DFT (LDA) run on SiC (Cm) (remark: doubtful: it includes the strain energy of another functional's geometry) finished: alloy formation energy referenced to the C2/m phases of silicon and carbon = -108.8 meV/atom
DFT (r2SCAN) run on SiC3 (Cm) finished: alloy formation energy referenced to the C2/m phases of silicon and carbon = 458.2 meV/atom